Zn3Se2S (space group Cc), Se 3d5/2 core level / HSE06 / core-level binding energy referenced to the VBM: 52.47 eV
Sr2Nb2O7 (space group Cmc21), Nb 3d5/2 core level / HSE06 / core-level binding energy referenced to the VBM: 203.00 eV